DFT results

At the PBEsol level, TiCoPt in Cmcm, orthorhombic (compare: mixture) shows a V0 (PBEsol) of 13.26 Å3/atom, an E_f (PBEsol) of -0.667 eV per atom and a largest atomic magnetic moment calculated with the PBEsol functional of 0.00 Bohr magnetons.